First-principles data

hydrogen interstitial defect in amorphous Ga-Sn-Zn oxide of metal composition Ga:Sn:Zn = 1:2:4 was studied in r2SCAN (remark: a learned potential made the glass; not checked against measurements; the RPA puts such levels lower in energy), where its standard deviation over sites of the Fermi level at which charge states +1 and -1 have equal formation energy equals 0.22 eV, its standard deviation of the (+1/-1) charge transition level over sites, after any downhill hop in each charge state equals 0.22 eV and its standard deviation of ε(+1/-1) across sites (hydride only for q = -1) equals 0.17 eV.
hydrogen interstitial defect in amorphous In-Ga-Zn oxide of metal composition In:Ga:Zn = 1:3:2 was studied in DD-PBE0 (remark: a learned potential made the glass; not checked against measurements; some of its traps are shallow in r2SCAN, and may ionise in a larger cell), where its standard deviation over sites of the Fermi level at which charge states +1 and -1 have equal formation energy equals 0.19 eV.
Within HSE06 (relaxed in HSE06), V_O in amorphous Sn-Zn-O (Sn:Zn = 1:1 at. ratio) (remark: a learned potential made the glass; not checked against measurements; the RPA puts such levels lower in energy; some of its traps are shallow in r2SCAN, and may ionise in a larger cell) is found to have a standard deviation over sites of the Fermi level at which charge states +2 and 0 have equal formation energy of 0.38 eV, a standard deviation of the (+2/0) charge transition level over sites, after any downhill hop in each charge state of 0.31 eV and a standard deviation over sites of the +2/0 transition level, both charges at one site of 0.25 eV.
Within HSE06, interstitial H in amorphous In-Hf-Zn oxide (In:Hf:Zn = 3:1:2) (remark: a learned potential made the glass; not checked against measurements; the RPA puts such levels lower in energy; some of its traps are shallow in r2SCAN, and may ionise in a larger cell) is found to have a standard deviation over sites of the Fermi level at which charge states +1 and -1 have equal formation energy of 0.21 eV and a standard deviation of the (+1/-1) charge transition level over sites, after any downhill hop in each charge state of 0.19 eV.
Within r2SCAN, V_O in amorphous In-Sn-O (In:Sn = 5:1 at. ratio) (remark: a learned potential made the glass; not checked against measurements; the RPA puts such levels lower in energy; some of its traps are shallow in r2SCAN, and may ionise in a larger cell; leaves out sites that trap nothing; at some sites another trap is over 1 eV lower) is found to have a standard deviation over sites of the Fermi level at which charge states +2 and 0 have equal formation energy of 0.45 eV, a standard deviation of the (+2/0) charge transition level over sites, after any downhill hop in each charge state of 0.39 eV and a standard deviation over sites of the +2/0 transition level, both charges at one site of 0.52 eV.
Within r2SCAN, an O vacancy in amorphous In-Sn-Zn oxide (In:Sn:Zn = 1:1:1) (remark: a learned potential made the glass; not checked against measurements; the RPA puts such levels lower in energy; leaves out sites that trap nothing; some of its traps are shallow in r2SCAN, and may ionise in a larger cell) is found to have a standard deviation over sites of the Fermi level at which charge states +2 and 0 have equal formation energy of 0.40 eV, a standard deviation of the (+2/0) charge transition level over sites, after any downhill hop in each charge state of 0.31 eV and a standard deviation over sites of the +2/0 transition level, both charges at one site of 0.33 eV.
Within HSE06 (relaxed in HSE06), one H substituting for O in amorphous SnO2 (remark: a learned potential made the glass; not checked against measurements; the RPA puts such levels lower in energy; some of its traps are shallow in r2SCAN, and may ionise in a larger cell; at some sites another trap is over 1 eV lower) is found to have a standard deviation over sites of the Fermi level at which charge states +1 and -1 have equal formation energy of 0.45 eV and a standard deviation of the (+1/-1) charge transition level over sites, after any downhill hop in each charge state of 0.50 eV.
Within DD-PBE0, oxygen vacancy (V_O) in amorphous aluminum tin zinc oxide with Al:Sn:Zn = 1:2:4 (remark: a learned potential made the glass; not checked against measurements) is found to have a standard deviation over sites of the Fermi level at which charge states +2 and 0 have equal formation energy of 0.33 eV, a standard deviation of the (+2/0) charge transition level over sites, after any downhill hop in each charge state of 0.27 eV and a standard deviation over sites of the +2/0 transition level, both charges at one site of 0.33 eV.